DFT results

C16H48Ge4Tl2P2 (P-1) / rVV10 (remark: doubtful: the cell isn't fully relaxed) / m_h* (harmonic average over directions): 6.244 m₀
NiGeF4 (Pmn21) / CHGNet 0.3.0 (machine-learned potential) (remark: without LO-TO splitting) / ω_max(Γ): 474 cm^-1
Pd4Sr2Si3 (I-4m2) / GGA-PBEsol (remark: doubtful) / density of electronic states g(E) within roughly 0.2 eV on either side of the Fermi level: 0.711 states/eV per atom
InGeSb (P63mc) / MACE-MPA-0 (machine-learned potential) / bulk modulus K: 28 GPa
B4SbAs3 (P-43m) / MACE-MPA-0 (machine-learned potential) / hardness (Vickers, empirical estimate): 10.08 GPa / longitudinal sound velocity v_l (polycrystalline): 6.775 km s⁻¹ / polycrystalline transverse sound velocity: 3.502 km s⁻¹ / Debye characteristic temperature from elastic data: 474.8 K
Au5Mo (P2/m), ε_biax = +0.8% in the (001) plane / GGA-PBEsol / lattice parameter along the a axis: 4.303 Å / b: 4.070 Å / c lattice constant: 6.179 Å / D_calc: 17.68 g/cm3 / nearest-neighbor distance averaged over all atoms: 2.784 Å / shortest Mo–neighbor distance in the first coordination shell: 2.783 Å
Pt3Ti2ZrSi3 (P3m1), ε_biax = +1% in the (0001) plane / HSE06 hybrid DFT / calculated E_g^dir: 2.233 eV / m_h* (harmonic average over directions): 0.599 m₀ / energy relative to the unstrained structure: 3.398 meV/atom / half-trace of the in-plane stress tensor (compression negative): 3.268 GPa
CdBiAsO5 (P-1), +3% biaxial strain in the (001) plane, other dimensions held / GGA-PBEsol (remark: doubtful) / m_h* (harmonic average over directions): 3.147 m₀
Zn4CdSe3Te2 (Cm) / GGA-PBEsol / average volume per atom: 26 A^3/atom
WTa7 (R-3m) / EAM (force field) / bulk modulus K: 206 GPa
Na2O (P-3m1) / GGA-PBEsol / energy difference ΔE with respect to the R-3m phase: 59.32 meV/atom
B2Al3As4Sb (Imm2) / GGA-PBEsol / E_f: 0.0 eV/atom